Simulation summary

Sn2SSeTe2 (space group P3m1, no. 156), +1% (0001) biaxial strain by r2SCAN-L → density of states within about 0.2 eV of the Fermi level 0.195 states/eV per atom
Hf2WNi (space group P4/mmm, no. 123), using the Ti2WNi cell parameters by HSE06 → density of states within about 0.2 eV of the Fermi level 0.593 states/eV per atom, mean Fermi velocity 4.929 10⁵ m/s
SnSi4 (space group Imma), on the lattice of GeSi4 by r²SCAN → density of states within about 0.2 eV of the Fermi level 0.087 states/eV per atom
AgB (space group R-3m, no. 166) by vdW-DF-cx → density of states within about 0.2 eV of the Fermi level 0.264 states/eV per atom
ZrMoGe2Si2 (space group C2/m, no. 12) by SOGGA → density of states within about 0.2 eV of the Fermi level 0.314 states/eV per atom
Fe2PtPd (space group P4/mmm), +2.4% biaxial strain in the (001) plane by BLYP+SOC → density of states within about 0.2 eV of the Fermi level 0.817 states/eV per atom, largest spin moment on one atom 2.919 μB, largest orbital moment on one atom, in size 0.104 μB
β-MoNi4, -1.5% (001) biaxial strain by AM05 → density of states within about 0.2 eV of the Fermi level 1.067 states/eV per atom
LaPd4Zn (space group Cmmm, no. 65) by r²SCAN → density of states within about 0.2 eV of the Fermi level 0.324 states/eV per atom
SrPdRuGe2 (space group I-4m2, no. 119), using the SrNiRuGe2 cell parameters by r2SCAN+rVV10 → density of states within about 0.2 eV of the Fermi level 0.291 states/eV per atom
La2Cu2GeSn (space group P3m1), on the lattice of Y2Cu2GeSn by r²SCAN → density of states within about 0.2 eV of the Fermi level 0.156 states/eV per atom
TiTa2WN4 (space group P3m1, no. 156) by r2SCAN+SOC → density of states within about 0.2 eV of the Fermi level 0.247 states/eV per atom
Pd2CuAu (space group P4/mmm, no. 123) by r²SCAN → density of states within about 0.2 eV of the Fermi level 0.605 states/eV per atom, mean Fermi velocity 4.902 10⁵ m/s
Pt3SSe5 (space group P3m1) by r2SCAN+D3(BJ) → density of states within about 0.2 eV of the Fermi level 0.095 states/eV per atom
VNi (space group P21/m, no. 11), uniaxially strained by -0.8% along [010] by LDA → density of states within about 0.2 eV of the Fermi level 1.239 states/eV per atom, mean Fermi velocity 2.495 10⁵ m/s, energy relative to the unstrained cell 0.686 meV/atom, uniaxial stress, positive in tension -2.612 GPa
NiPd5Ag2 (space group P2/m, no. 10), using the Pd5PtAg2 cell parameters by HSE06 → density of states within about 0.2 eV of the Fermi level 0.376 states/eV per atom, spin polarisation near the Fermi level -38.55 %, largest spin moment on one atom 1.583 μB
PtCu3 (space group Cmmm), on the lattice of PtPd3 by PBEsol → density of states within about 0.2 eV of the Fermi level 0.447 states/eV per atom, mean Fermi velocity 5.813 10⁵ m/s, Drude plasma energy (mean over directions) 5.697 eV, resistivity times mean free path, ρλ (mean over directions) 10.38 10⁻¹⁶ Ω m²
CrS (space group P63/mmc), on the lattice of CrSe by BEEF-vdW → density of states within about 0.2 eV of the Fermi level 0.466 states/eV per atom, mean Fermi velocity 2.723 10⁵ m/s, spin polarisation near the Fermi level 99.99 %, largest spin moment on one atom 3.805 μB; vs lab value: unstrained CrS (monoclinic, C2/c): ordered moment 3.4 μB (for Cr, neutron diffraction)
zirconium ditelluride (ZrTe2) (space group R-3m, no. 166), biaxially strained by +1% in the (0001) plane, cell otherwise fixed by LDA → density of states within about 0.2 eV of the Fermi level 0.294 states/eV per atom, mean Fermi velocity 4.276 10⁵ m/s, energy relative to the unstrained cell 1.714 meV/atom, mean in-plane stress, positive in tension 0.866 GPa
MnFe2Co (space group R-3m, no. 166) by rev-vdW-DF2 → density of states within about 0.2 eV of the Fermi level 1.444 states/eV per atom, mean Fermi velocity 2.146 10⁵ m/s, spin polarisation near the Fermi level -3.05 %, largest spin moment on one atom 2.556 μB
TaNbV4 (space group F-43m) by r²SCAN (remark: doubtful: the average over energy may be far from the value at the Fermi level itself, and can even change the other way) → density of states within about 0.2 eV of the Fermi level 1.581 states/eV per atom
Mo2GaC (space group R3m) by vdW-DF2 → density of states within about 0.2 eV of the Fermi level 0.643 states/eV per atom, mean Fermi velocity 3.864 10⁵ m/s
TaNb2CN2 (space group Amm2) by r²SCAN → density of states within about 0.2 eV of the Fermi level 0.448 states/eV per atom, Drude plasma energy (mean over directions) 3.731 eV, resistivity times mean free path, ρλ (mean over directions) 13.51 10⁻¹⁶ Ω m²
Tm2In (space group P63/mmc, no. 194), at a pressure of 4 GPa by HSE06 (remark: doubtful: the cells may be in different spin or electronic states, so their differences needn't come from the stated change) → density of states within about 0.2 eV of the Fermi level 0.363 states/eV per atom, spin polarisation near the Fermi level -53.29 %, largest spin moment on one atom 1.988 μB
MnOsAl (space group P4/nmm), +2% uniaxial strain along [100], other dimensions held by r²SCAN → density of states within about 0.2 eV of the Fermi level 0.834 states/eV per atom, energy relative to the unstrained cell 6.118 meV/atom, uniaxial stress, positive in tension 7.629 GPa